Q: What does rev-vdW-DF2//r2SCAN+rVV10 give for Ag(111) + 6.9 S/nm² (adsorbed on the bare surface) (A = 0.86 nm² per surface cell) (remark: a rebuilt layer, which a real surface needn't reach; r2SCAN+rVV10 missed its lab check on level shifts)?
A: The surface work function is 5.10 eV and the ΔWF vs. unmodified surface is 0.36 eV.

Q: What does HSE give for a nitrogen-for-oxygen substitution paired with a lithium-for-magnesium substitution (N_O–Li_Mg) in MgO (magnesium oxide) (charge +1, spin 1/2, about C1 symmetry, nucleus: O with 1 N at 1.44 Å, 1 Li at 1.92 Å and 3 Mg at 1.99 to 2.28 Å, 1.44 Å from the atom with the most spin) (remark: this charge is never the stable one)?
A: The ¹⁷O A-tensor eigenvalue of smallest magnitude is 10.3 MHz, the ¹⁷O HFC principal value Aii (second largest in magnitude) is 13.6 MHz, the ¹⁷O principal hyperfine coupling constant (largest in magnitude) is -68.4 MHz and the core spin-polarisation contribution to A_iso(¹⁷O) is 19.9 MHz.

Task: estimate the HSE06 on r2SCAN geometries result for an In atom (with a share of the trapped electrons; neighbours O at 2.10, 2.16, 2.21 and 2.27 Å; nearest metal Ga at 2.73 Å; 1.8 Å from the defect) at an O vacancy (charge 0; the missing O was bonded to 2 In and 1 Ga; nearest metals Ga at 1.6 Å, In at 1.8 Å, In at 2.5 Å, In at 3.3 Å and In at 3.5 Å) in amorphous In-Ga-Zn-O (In:Ga:Zn = 4:1:1) (remark: such values missed their lab check, which had only other elements; a learned potential made the glass).
Answer: ¹¹⁵In quadrupolar coupling constant C_Q 169 MHz and EFG tensor asymmetry 0.76

Q: What does ωB97X-D3(BJ) give for the gas-phase ligand exchange Ti(CH3)2CpCl + Al(CH3)3 → Ti(CH3)3Cp + Al(CH3)2Cl?
A: The interatomic distance R(Ti-C) of the newly created bond in the first product is 2.08 Å, the Ti–C Mayer bond order in the first product (new bond) is 1.12, the Hirshfeld charge q(Ti) in the first product is 0.44 e, the newly formed Al–Cl bond distance in product 2 is 2.11 Å, the Mayer bond order of the new Al-Cl bond in the second product is 1.14 and the Hirshfeld charge on Al in the second product is 0.58 e.

Q: What does r2SCAN with half a core hole give for an O atom (of a hydroxyl; neighbours Zn at 2.05 Å (which has 4 O), Zn at 2.10 Å (5 O), In at 2.30 Å (6 O); H at 0.969 Å; 0.97 Å from the defect) at interstitial H (charge +1; as a hydroxyl; nearest metals Zn at 2.4 Å, Zn at 2.5 Å, Zn at 2.6 Å, Zn at 2.7 Å and In at 2.7 Å) in amorphous In-Zn-O with In:Zn = 1:2 (remark: such values missed their lab check; a learned potential made the glass)?
A: The O K-edge absorption onset shift relative to the same atom without the defect is 2.37 eV and the change in oxygen K-edge X-ray absorption centroid energy from that of the same atom without the defect is 1.44 eV.

Q: What does PBEsol on r2SCAN geometries give for one impact of a neutral 25 eV Ar atom on clean Cu(100) (0° off normal, aimed 0.1 Å from the uppermost Cu, initial line of flight 0.10 Å from top Cu and 1.69 Å from Cu at depth 1.8 Å, T_sub = 0 K, at the time step with the largest force on the projectile) (remark: not checked against measurements; one trajectory, not a mean)?
A: The relative potential energy (reference: substrate at rest, projectile far from the surface) is 15.43 eV.

Q: What does HSE06-D3(BJ)//r2SCAN+rVV10 give for the reaction O-H* + Ti(OiPr)4 → O-Ti(OiPr)3* + iPrOH (first ligand exchange) on hydroxylated wurtzite ZnO(0001) with 5.6 bridging OH/nm² (lateral cell area of 1.08 nm²) (remark: r2SCAN+rVV10 missed its lab check on barriers; the polar slab has an unscreened field)?
A: The overall reaction barrier, maximum energy rise from any state to a subsequent state, including product desorption is 0.82 eV.

Task: estimate the B3LYP-D4/C-PCM result for the transition state in the aqueous cleavage of the In-O bond of In(OH)F(H2O)-OIn(OH)2(H2O) (a cluster model of In2O3) by water (3 further explicit waters, in pure water, hydrolysis; at this point: In-O breaks).
Answer: imaginary-mode frequency νi (magnitude) 85 cm^-1

Task: estimate the DD-PBE0 on HSE06 geometries result for an osmium-for-zirconium substitution (Os_Zr) in baddeleyite (zirconia) (charge +1, spin 3/2, about C1 symmetry, nucleus: O with 1 Os at 2.03 Å and 3 Zr at 2.19 to 2.35 Å, 2.03 Å from the atom with the most spin).
Answer: a_iso(¹⁷O) -3.57 MHz, A_dip(¹⁷O) (A∥ = A_iso + 2A_dip) 2.99 MHz, quadrupolar coupling constant χ of oxygen-17 -3.33 MHz and Voronoi atomic spin population ρ 0.098 electrons

Task: estimate the transition-state theory on ωB97M-V//r2SCAN+rVV10 with a CCSD(T) cluster correction result for the etch step (*O)3Si(OH) + HCl(g) + H2O(g) → (*O)3SiCl + H2O(g) + H2O(g) (HCl replacing OH, with H2O as the proton's relay) on amorphous SiO2 with 4.1 OH per nm² (at a site where one Si atom starts bonded to O at 1.59, O at 1.61, O at 1.64, O at 1.65 Å, 1.45 nm² cell) (remark: r2SCAN+rVV10 missed its lab check on barriers; a higher saddle may lie on the way; one patch of a glass that a learned potential made; one site of one small amorphous model; the products lie above the transition state; the saddle covers only a later part of the step; the surface is metastable, as it has a lower form).
Answer: log10 of the rate coefficient in s⁻¹ for crossing the activation barrier from the adsorbed state, 25 °C -9.2, log10 of the rate coefficient in s⁻¹ for crossing the activation barrier from the adsorbed state, 250 °C 0.0 and log10 of the rate coefficient in s⁻¹ for crossing the activation barrier from the adsorbed state, 600 °C 4.8

Q: What does r²SCAN give for Ti on Hf's site next to interstitial H in HfSiO4 (I41/amd) (in its lowest form at each charge) (remark: the pair may not be bound; not checked against measurements)?
A: The transition level ε(2-/0) measured from the VBM is 4.35 eV, the linear pressure coefficient of ε(0/-2) − E_VBM is 8 meV/GPa and the d(EC − ET)/dp, 0/-2 level is 17 meV/GPa.

Q: What does LAK on r2SCAN geometries give for a Ga atom (bonded to 4 O; 3.55 Å from the defect) (the lower in coupling of 2 such) at interstitial H (charge +1; as a hydroxyl; nearest metals Zn at 2.4 Å, In at 2.5 Å, Zn at 2.6 Å, Ga at 2.8 Å and Zn at 3.5 Å) in amorphous In-Ga-Zn-O (In:Ga:Zn = 1:3:2) (remark: such values missed their lab check; a learned potential made the glass; the sign means little, as η is near 1)?
A: The ⁷¹Ga quadrupolar coupling constant C_Q is 5.5 MHz.

Task: estimate the r2SCAN+rVV10 result for interstitial Ag in 1T-HfS2 (P-3m1).
Answer: Bader charge of the Ag atom in charge state +1 0.52 e

Q: What does RPBE on r2SCAN geometries give for indium diffusing by the vacancy mechanism in AuAl2 (purple plague) (#225) (Al sublattice, paired with V_Al, rich limits at the elemental references or the onset of spontaneous vacancy formation, other compounds not considered) (remark: the same calculation in r2SCAN missed its lab check; diffusion in real samples may be far faster)?
A: The diffusion activation energy at the equilibrium vacancy concentration under Au-rich conditions is 1.54 eV and the diffusion activation energy at the equilibrium vacancy concentration under Al-rich conditions is 2.17 eV.

Q: What does rev-vdW-DF2//r2SCAN+rVV10 give for the reaction SiH2(NEt2)2 → SiH2(NEt2)* + NEt2* (dissociative adsorption) on bare β-Si3N4(0001) (lateral cell size 1.50 nm²) (remark: r2SCAN+rVV10 missed its lab check on barriers)?
A: The ΔE‡ relative to the adsorbed reactants is 2.66 eV and the transition-state energy relative to the separated reactants is -1.04 eV.

Task: estimate the r2SCAN+rVV10 result for a surface In atom (bonded to 5 O, and to I of the adsorbate; 1.0 Å below the adsorbate-free surface's top heavy atom) beside reacted SiH2I2 (split into H2ISi (on O) and I (on In)) on uncovered (111) face of In2O3 in its bixbyite form (coverage 0.56 × 10¹⁴ cm⁻²) (remark: other products may be lower).
Answer: length of the shortest indium–oxygen bond 2.12 Å, d_max(In–O) 2.30 Å and In(surface)-I(adsorbate) bond distance 3.04 Å

Q: What does RPBE//rev-vdW-DF2 give for the reaction Ru(chd)(CO)3* → Ru(cyclo[CH2CHCHCHCHCH])(CO)3* + H* on Al-terminated RuAl(100) precovered with 14.9 Al per nm² (1.61 nm² cell, chd: 1,3-cyclohexadiene) (remark: the layer is metastable; it binds differently on the clean surface)?
A: The transition-state energy relative to that on the clean surface, both referenced to the gas phase is 1.34 eV.

Q: What does rev-vdW-DF2 give for atomic B on the Si-terminated C49-TiSi2(021) surface (axes a < c < b, 1.2 B atoms/nm², most stable site) (remark: the real surface would probably be partly covered by its own adatoms)?
A: The frozen-host frequency of the lowest-lying of the three vibrational modes of the boron atom is 320 cm^-1, the B local vibrational mode (LVM) frequency, middle of three, host frozen is 353 cm^-1 and the frozen-host frequency of the hardest of the three vibrational modes of the boron atom is 880 cm^-1.

Q: What does RPBE//rev-vdW-DF2 give for Ir(hfac)(CO)2* → Ir(CF3C(O)CC(CF3)O)(CO)2* + H* on Ir(111) with 23.0 B atoms nm⁻² preadsorbed (1.61 nm² cell, hfac: hexafluoroacetylacetonate) (remark: the surface itself rearranges; the layer rearranges into a higher form than its reference, and a lower one may exist; the layer has a lower arrangement that the search missed; the search may have missed a lower arrangement of the layer)?
A: The activation energy from the adsorbed reactant is 1.95 eV.

Task: estimate the transition-state theory with Eckart tunneling on PW6B95-D3(BJ)//ωB97X-D3(BJ) result for the protolysis WO2Cl2 + (CH3)2NNH2 → WO2(CH3N(CH3)NH)Cl + HCl (gas phase) (remark: the same calculation in ωB97M-V missed its lab check on rates).
Answer: log10 of the bimolecular rate constant in cm³/(molecule·s) at 100 °C (high-pressure limit) -17.4, log10 of the bimolecular rate constant in cm³/(molecule·s) at 200 °C (high-pressure limit) -17.0, log10 of the bimolecular rate constant in cm³/(molecule·s) at 300 °C (high-pressure limit) -16.7 and log10 of the bimolecular rate constant in cm³/(molecule·s) at 400 °C (high-pressure limit) -16.5

Task: estimate the HSE06 on r2SCAN+rVV10 geometries result for HfO2 + 6.25 at.% Lu (cation basis), orthorhombic Pbca, antipolar, with 1.56% of O sites empty to balance the dopant charge (epitaxially strained to the (111) plane of the polar phase at 0% biaxial strain, in its own lowest-energy orientation, single Hf30Lu2O63 SQS) (remark: not checked against measurements).
Answer: HOMO energy relative to the polar Pca2_1 film, anion-aligned -0.10 eV and conduction band minimum relative to that of the polar Pca21 film (aligned at the anions) 0.02 eV

Task: estimate the r²SCAN result for an O atom (bonded to 3 Zn; 2.98 Å from the defect) at an O vacancy holding one H (charge -1; as H on metal; the missing O was bonded to 1 Ga and 3 Zn; nearest metals Zn at 1.8 Å, Zn at 1.9 Å, Zn at 1.9 Å, Ga at 2.3 Å and Zn at 3.2 Å) in amorphous Ga-Zn oxide (Ga:Zn = 1:2) (remark: not checked against measurements; a learned potential made the glass; metals trap two of the electrons, and in HSE06 such forms are almost never as stable as charge +1; without the cell's charged background, about 0.2 eV higher per unit of positive charge; with the core hole its sign may differ).
Answer: O 1s binding energy shift without final-state effects, relative to the O average in the defect-free film -0.80 eV and initial-state contribution to the O 1s binding energy shift, referenced to the same atom with no defect present -0.06 eV

Q: What does r2SCAN on HSE06 geometries give for a ruthenium-for-silicon substitution (Ru_Si) in 3C-silicon carbide (3C polytype, charge +1, spin 1/2, about D2d symmetry, nucleus: Si with 4 C at 1.88 to 1.89 Å, 5.35 Å from the atom with the most spin, mean of 4 alike)?
A: The Voronoi atomic spin population ρ is 0.001 electrons.

Task: estimate the ωB97M-V//ωB97X-D3(BJ) result for the gas-phase dissociative electron attachment e⁻ + Ti(NHtBu)(OMe)3 → Ti(NHtBu)(OMe)2 + OCH3⁻ (remark: not checked against measurements).
Answer: thermochemical threshold at 0 K 2.45 eV

Task: estimate the GGA-PBEsol result for the band of the symmetric C-H stretch of CH3 bonded to C (one mode per cell) at the reacting site after the step EtSH → SEt* + H* (EtSH dissociates at a bond to H) on clean W(110) (A_cell = 1.1 nm²) (remark: not checked against measurements; the product may have lower forms).
Answer: IR intensity per cell with the field normal to the surface 4.2 km/mol

Q: What does HSE give for S on Si's site next to interstitial F in diamond cubic Si (Fd-3m) (charge 0, spin 1/2, about Cs symmetry, nucleus: F with 1 Si at 1.62 Å, part of the defect, 3.24 Å from the atom with the most spin) (remark: probably depends on the cell's size; sensitive to the k-mesh; rough, as it's sensitive to the k-mesh; in a test radical the isotropic part was over 25% off the all-electron value)?
A: The a_iso(¹⁹F) is 37.1 MHz and the anisotropic ¹⁹F hyperfine constant b (A∥ = a + 2b) is 2.79 MHz.

Q: What does HSE give for an N atom (bonded to 2 N at 1.26 to 1.39 Å with an angle of 120°; 0.7 Å from the defect's centre; 4.4 Å into the GaN from the interface at the N face (000-1) of GaN) at a Ga vacancy (charge +3; 4.2 Å into the GaN from the interface at the N face (000-1) of GaN) in a stack of GaN(0001)–Al2O3 interface structure (remark: one small model of the interface; the glass has partly ordered; atoms move off their sites)?
A: The IAO atomic charge of nitrogen in the electronic ground state is 0.10 e.

Q: What does PBEsol on r2SCAN geometries give for rhenium diffusing by the vacancy mechanism in Os (osmium) (#194) (on the Os sublattice, in a pair with one Os vacancy) (remark: the same calculation in r2SCAN missed its lab check on differences between solutes)?
A: The Ea for diffusion, equilibrium cv is 6.78 eV and the extrinsic diffusion activation energy (fixed vacancy concentration) is 3.30 eV.

Q: What does HSE give for Hf on Si's site near the interface of Si4O5N2 on Si(001) (1.7 Å into the amorphous Si4O5N2 from interface 2, at a site bonded to 1 N + 3 O) (remark: one site in one model)?
A: The net spin magnetic moment in charge state 0 is 0.00 μB, the shortest bond length of the Hf atom, to O, charge state 0 is 1.888 Å and the Q(Hf) from IAO analysis, charge state 0 is 1.57 e.

Task: estimate the r2SCAN with HSE06 band edges result for a rhenium-for-aluminum substitution (Re_Al) in YAl3N4 (#8) (alloy with ordered site occupancy, 2a crystallographic site with 4 adjacent nitrogen atoms, 1.96 Å away on average) (remark: a charge may not be stable).
Answer: lowest stable net charge -2 e

Q: What does DD-PBE0 on HSE06 geometries give for a sodium-for-aluminum substitution (Na_Al) in alpha-alumina (charge +1, spin 3/2, about C3 symmetry, nucleus: Na with 6 O at 2.12 to 2.23 Å, part of the defect, 2.12 Å from the atom with the most spin) (remark: the ground state is unsure)?
A: The CQ(²³Na) is 1.10 MHz and the Voronoi atomic spin population ρ is 0.043 electrons.

Q: What does r²SCAN give for an oxygen interstitial paired with an aluminum-for-yttrium substitution (O_i–Al_Y) in bixbyite yttrium oxide (charge -2, C1 symmetry, local vibrational mode: the 2nd highest of 5, mainly a stretch of O-Al) (remark: its lab check passed, but had no case like this)?
A: The harmonic wavenumber ν̃ is 715 cm^-1 and the harmonic vibrational frequency with ¹⁸O substituted for ¹⁶O at an O site 1.79 Å from the defect Al atom is 691 cm^-1.